Simulation summary

- CH2C(C)C(C)CH2O on Ru(0001) with 11.8 preadsorbed O atoms per nm², 1.02 nm² cell: rev-vdW-DF2 nearest surface Ru distance from adsorbate C 1.96 Å, nearest surface Ru distance from adsorbate O 2.10 Å, longest carbon-carbon bond length in the adsorbate 1.50 Å, d(C–O) in the adsorbate 1.44 Å